Computed values

Q: What does r2SCAN on r2SCAN+rVV10 geometries give for a surface Cu atom (bonded to 9 Cu, and to Si of the adsorbate; level with the adsorbate-free surface's top heavy atom; Cu-Cu 2.48 to 2.58 Å, Cu-adsorbate Si 2.79 Å) beside reacted Si(nPr)Cl3 (split into C3H7Cl2Si (on Cu) and Cl (on Cu)) on bare Cu(111) surface (θ = 1.14 nm⁻²) (remark: other products may be lower)?
A: The ground-state Bader charge of Cu is 0.06 e and the net Bader charge of the core-ionized copper atom, core-hole charge included is 0.56 e.